r2SCAN+rVV10 predicts that monoclinic YInBr6 [C2] has a r.m.s. amplitude of vibration of bromine parallel to the a axis at 298 K of 0.164 Å, a u_rms(Br) along b at 298 K of 0.162 Å and a square root of the c-axis mean-square displacement (MSD) of Br at 298 K of 0.161 Å. r2SCAN+rVV10 gives monoclinic ZnIn2Te2Se2 [C2] a r.m.s. amplitude of vibration of tellurium parallel to the a axis at 298 K of 0.113 Å, a u_rms(Te) along b at 298 K of 0.123 Å, a square root of the c-axis mean-square displacement (MSD) of Te at 298 K of 0.116 Å, a r.m.s. amplitude of vibration of selenium parallel to the a axis at 298 K of 0.112 Å, a u_rms(Se) along b at 298 K of 0.118 Å and a square root of the c-axis mean-square displacement (MSD) of Se at 298 K of 0.119 Å. DFT (r2SCAN) predicts that orthorhombic MgIrO4 [Pnc2] has a r.m.s. amplitude of vibration of oxygen parallel to the a axis at 298 K of 0.068 Å, a u_rms(O) along b at 298 K of 0.075 Å and a square root of the c-axis mean-square displacement (MSD) of O at 298 K of 0.071 Å. DFT (r2SCAN) gives monoclinic ZnSeF [C2] a r.m.s. amplitude of vibration of fluorine parallel to the a axis at 298 K of 0.179 Å, a u_rms(F) along b at 298 K of 0.150 Å and a square root of the c-axis mean-square displacement (MSD) of F at 298 K of 0.160 Å. DFT (r2SCAN) gives KLiTiF6 [P312] a square root of the c-axis mean-square displacement (MSD) of F at 298 K of 0.167 Å and an rms displacement of F perpendicular to c at 298 K of 0.152 Å. DFT (r2SCAN) gives orthorhombic K2La(NO3)5·2H2O [Fdd2] a r.m.s. amplitude of vibration of potassium parallel to the a axis at 298 K of 0.164 Å, a u_rms(K) along b at 298 K of 0.160 Å, a square root of the c-axis mean-square displacement (MSD) of K at 298 K of 0.187 Å, a r.m.s. amplitude of vibration of lanthanum parallel to the a axis at 298 K of 0.121 Å, a u_rms(La) along b at 298 K of 0.118 Å and a square root of the c-axis mean-square displacement (MSD) of La at 298 K of 0.122 Å. r2SCAN+rVV10 gives trigonal GaGeAsS [P3m1] a square root of the c-axis mean-square displacement (MSD) of Ga at 298 K of 0.125 Å, an rms displacement of Ga perpendicular to c at 298 K of 0.098 Å, a square root of the c-axis mean-square displacement (MSD) of Ge at 298 K of 0.124 Å, an rms displacement of Ge perpendicular to c at 298 K of 0.095 Å, a square root of the c-axis mean-square displacement (MSD) of As at 298 K of 0.118 Å and an rms displacement of As perpendicular to c at 298 K of 0.100 Å. r2SCAN+rVV10 gives rhombohedral InGa4Sb5 [R3m] a square root of the c-axis mean-square displacement (MSD) of In at 298 K of 0.121 Å, an rms displacement of In perpendicular to c at 298 K of 0.139 Å, a square root of the c-axis mean-square displacement (MSD) of Ga at 298 K of 0.112 Å, an rms displacement of Ga perpendicular to c at 298 K of 0.114 Å, a square root of the c-axis mean-square displacement (MSD) of Sb at 298 K of 0.106 Å and an rms displacement of Sb perpendicular to c at 298 K of 0.111 Å. r2SCAN+rVV10 predicts that orthorhombic Mg2MnSe3 [Imm2] has a r.m.s. amplitude of vibration of magnesium parallel to the a axis at 298 K of 0.127 Å, a u_rms(Mg) along b at 298 K of 0.128 Å, a square root of the c-axis mean-square displacement (MSD) of Mg at 298 K of 0.133 Å, a r.m.s. amplitude of vibration of manganese parallel to the a axis at 298 K of 0.130 Å, a u_rms(Mn) along b at 298 K of 0.126 Å and a square root of the c-axis mean-square displacement (MSD) of Mn at 298 K of 0.130 Å. DFT (r2SCAN) predicts that orthorhombic TiP2S6 [Fdd2] has a r.m.s. amplitude of vibration of titanium parallel to the a axis at 298 K of 0.150 Å, a u_rms(Ti) along b at 298 K of 0.131 Å, a square root of the c-axis mean-square displacement (MSD) of Ti at 298 K of 0.115 Å, a r.m.s. amplitude of vibration of phosphorus parallel to the a axis at 298 K of 0.148 Å, a u_rms(P) along b at 298 K of 0.129 Å and a square root of the c-axis mean-square displacement (MSD) of P at 298 K of 0.121 Å. DFT (r2SCAN) predicts that Cu2CdSiTeSe3 [Cm] has a r.m.s. amplitude of vibration of silicon parallel to the a axis at 298 K of 0.094 Å, a u_rms(Si) along b at 298 K of 0.095 Å, a square root of the c-axis mean-square displacement (MSD) of Si at 298 K of 0.093 Å, a r.m.s. amplitude of vibration of tellurium parallel to the a axis at 298 K of 0.100 Å, a u_rms(Te) along b at 298 K of 0.107 Å and a square root of the c-axis mean-square displacement (MSD) of Te at 298 K of 0.111 Å. DFT (r2SCAN) gives rhombohedral CaAl2Sb2O7 [R32] a square root of the c-axis mean-square displacement (MSD) of Ca at 298 K of 0.093 Å, an rms displacement of Ca perpendicular to c at 298 K of 0.094 Å, a square root of the c-axis mean-square displacement (MSD) of Al at 298 K of 0.091 Å, an rms displacement of Al perpendicular to c at 298 K of 0.081 Å, a square root of the c-axis mean-square displacement (MSD) of Sb at 298 K of 0.086 Å and an rms displacement of Sb perpendicular to c at 298 K of 0.087 Å. r2SCAN+rVV10 gives monoclinic InGa2Sb3 [Cc] a r.m.s. amplitude of vibration of indium parallel to the a axis at 298 K of 0.116 Å, a u_rms(In) along b at 298 K of 0.116 Å, a square root of the c-axis mean-square displacement (MSD) of In at 298 K of 0.118 Å, a r.m.s. amplitude of vibration of gallium parallel to the a axis at 298 K of 0.111 Å, a u_rms(Ga) along b at 298 K of 0.110 Å and a square root of the c-axis mean-square displacement (MSD) of Ga at 298 K of 0.110 Å. r2SCAN+rVV10 gives triclinic MgGa2TeSe3 [P1] a r.m.s. amplitude of vibration of magnesium parallel to the a axis at 298 K of 0.121 Å, a u_rms(Mg) along b at 298 K of 0.116 Å, a square root of the c-axis mean-square displacement (MSD) of Mg at 298 K of 0.126 Å, a r.m.s. amplitude of vibration of gallium parallel to the a axis at 298 K of 0.113 Å, a u_rms(Ga) along b at 298 K of 0.113 Å and a square root of the c-axis mean-square displacement (MSD) of Ga at 298 K of 0.106 Å. r2SCAN+rVV10 gives rhombohedral Tl3AsS3 [R3m] a square root of the c-axis mean-square displacement (MSD) of Tl at 298 K of 0.218 Å, an rms displacement of Tl perpendicular to c at 298 K of 0.164 Å, a square root of the c-axis mean-square displacement (MSD) of As at 298 K of 0.121 Å, an rms displacement of As perpendicular to c at 298 K of 0.138 Å, a square root of the c-axis mean-square displacement (MSD) of S at 298 K of 0.202 Å and an rms displacement of S perpendicular to c at 298 K of 0.138 Å. DFT (r2SCAN) gives trigonal ZnMnS2 [P3m1] a square root of the c-axis mean-square displacement (MSD) of Zn at 298 K of 0.113 Å, an rms displacement of Zn perpendicular to c at 298 K of 0.109 Å, a square root of the c-axis mean-square displacement (MSD) of Mn at 298 K of 0.108 Å, an rms displacement of Mn perpendicular to c at 298 K of 0.118 Å, a square root of the c-axis mean-square displacement (MSD) of S at 298 K of 0.100 Å and an rms displacement of S perpendicular to c at 298 K of 0.104 Å. r2SCAN+rVV10 gives orthorhombic Ag2CdSnTe2Se2 [Fmm2] a r.m.s. amplitude of vibration of silver parallel to the a axis at 298 K of 0.229 Å, a u_rms(Ag) along b at 298 K of 0.204 Å, a square root of the c-axis mean-square displacement (MSD) of Ag at 298 K of 0.225 Å, a r.m.s. amplitude of vibration of cadmium parallel to the a axis at 298 K of 0.164 Å, a u_rms(Cd) along b at 298 K of 0.162 Å and a square root of the c-axis mean-square displacement (MSD) of Cd at 298 K of 0.178 Å. r2SCAN+U predicts that Mn3VO8 [Cmc21] has a r.m.s. amplitude of vibration of manganese parallel to the a axis at 298 K of 0.054 Å, a u_rms(Mn) along b at 298 K of 0.054 Å, a square root of the c-axis mean-square displacement (MSD) of Mn at 298 K of 0.063 Å, a r.m.s. amplitude of vibration of vanadium parallel to the a axis at 298 K of 0.067 Å, a u_rms(V) along b at 298 K of 0.061 Å and a square root of the c-axis mean-square displacement (MSD) of V at 298 K of 0.057 Å. r2SCAN+rVV10 predicts that monoclinic Ga2Te3 [Cc] has a r.m.s. amplitude of vibration of gallium parallel to the a axis at 298 K of 0.117 Å, a u_rms(Ga) along b at 298 K of 0.119 Å, a square root of the c-axis mean-square displacement (MSD) of Ga at 298 K of 0.115 Å, a r.m.s. amplitude of vibration of tellurium parallel to the a axis at 298 K of 0.114 Å, a u_rms(Te) along b at 298 K of 0.116 Å and a square root of the c-axis mean-square displacement (MSD) of Te at 298 K of 0.121 Å. DFT (r2SCAN) predicts that monoclinic ZnGa2Se2S2 [C2] has a r.m.s. amplitude of vibration of selenium parallel to the a axis at 298 K of 0.097 Å, a u_rms(Se) along b at 298 K of 0.097 Å, a square root of the c-axis mean-square displacement (MSD) of Se at 298 K of 0.093 Å, a r.m.s. amplitude of vibration of sulfur parallel to the a axis at 298 K of 0.091 Å, a u_rms(S) along b at 298 K of 0.097 Å and a square root of the c-axis mean-square displacement (MSD) of S at 298 K of 0.099 Å. DFT (r2SCAN) predicts that LaRhSbO6 [P312] has a square root of the c-axis mean-square displacement (MSD) of La at 298 K of 0.067 Å, an rms displacement of La perpendicular to c at 298 K of 0.085 Å, a square root of the c-axis mean-square displacement (MSD) of Rh at 298 K of 0.070 Å, an rms displacement of Rh perpendicular to c at 298 K of 0.057 Å, a square root of the c-axis mean-square displacement (MSD) of Sb at 298 K of 0.071 Å and an rms displacement of Sb perpendicular to c at 298 K of 0.059 Å. r2SCAN+rVV10 gives Cd2TeS [R3m] a square root of the c-axis mean-square displacement (MSD) of Cd at 298 K of 0.157 Å, an rms displacement of Cd perpendicular to c at 298 K of 0.156 Å, a square root of the c-axis mean-square displacement (MSD) of Te at 298 K of 0.138 Å, an rms displacement of Te perpendicular to c at 298 K of 0.152 Å, a square root of the c-axis mean-square displacement (MSD) of S at 298 K of 0.140 Å and an rms displacement of S perpendicular to c at 298 K of 0.123 Å. r2SCAN+rVV10 gives monoclinic AgZnGaTe3 [Cm] a r.m.s. amplitude of vibration of silver parallel to the a axis at 298 K of 0.159 Å, a u_rms(Ag) along b at 298 K of 0.176 Å, a square root of the c-axis mean-square displacement (MSD) of Ag at 298 K of 0.161 Å, a r.m.s. amplitude of vibration of zinc parallel to the a axis at 298 K of 0.137 Å, a u_rms(Zn) along b at 298 K of 0.137 Å and a square root of the c-axis mean-square displacement (MSD) of Zn at 298 K of 0.137 Å. DFT (r2SCAN) gives tetragonal HgZn(SeCN)4 [I-4] a square root of the c-axis mean-square displacement (MSD) of Hg at 298 K of 0.216 Å, an rms displacement of Hg perpendicular to c at 298 K of 0.174 Å, a square root of the c-axis mean-square displacement (MSD) of Zn at 298 K of 0.196 Å, an rms displacement of Zn perpendicular to c at 298 K of 0.174 Å, a square root of the c-axis mean-square displacement (MSD) of C at 298 K of 0.194 Å and an rms displacement of C perpendicular to c at 298 K of 0.177 Å.